[r2SCAN+U+rVV10] FeZrF7 (space group P21): ΔHf = -3.41 eV/atom
[r2SCAN+rVV10] GeS₂ (space group Pca2₁, #29): computed min. direct gap = 1.53 eV
[r2SCAN+rVV10] MgAgIn3Bi4 (space group P-43m): ΔHf = -0.01 eV/atom
[r2SCAN] BaAlRhO4 (space group Pc): ρ_calc = 5.44 g/cm3, energy relative to competing phases = 123 meV atom⁻¹, atomization energy per atom = 5.53 eV/atom
[HSE06] MgB₄O₇ (space group Iba2, #45): computed VBM–CBM gap = 7.28 eV
[r2SCAN+U] MnTiGeO6 (space group Pmn21): ρ_calc = 5.18 g/cm3, energy relative to competing phases = 7 meV atom⁻¹
[DD-RSH-CAM with spin-orbit coupling] Ba₃Pb₂(BO₃)₃Cl (space group C222₁, #20): computed difference between the lowest direct and fundamental band gaps (E_dir − Eg) in DD-RSH-CAM = 0.02 eV
[r2SCAN] SrGa₂GeSiO₈ (space group P1̄, #2): magnetization M = 0.00 μB per atom
[r2SCAN] Rh2Nb4O15 (space group C2/c): computed min. direct gap = 0.45 eV, computed E_gap with SO coupling = 0.42 eV
[r2SCAN] TiAu₂ (space group Immm, #71): magnetization M = 0.00 μB per atom
[r2SCAN] LaPtSb (space group F-43m): rigidity modulus = 28 GPa, Young's modulus (Y) = 75 GPa
[r2SCAN] SrInRuO₅ (space group C2/m, #12): ΔHf = -1.89 eV/atom